Simulation summary

With r²SCAN+rVV10, we obtain for NbRuBi(001) surface (I4mm) a surface energy of 0.28 J/m². Calculations on Nd4N2Se3(001) surface (C2/m) with r²SCAN yield a surface energy of 0.76 J/m². Calculations on Na3TaCl2F6(10-2) surface (P2_1) with r²SCAN+rVV10 (remark: perhaps lowered by a distortion) yield a surface energy of 0.27 J/m². With r²SCAN, we obtain for Mg2Ga(115) surface (I4/mmm) (remark: perhaps lowered by a distortion) a surface energy of 0.64 J/m².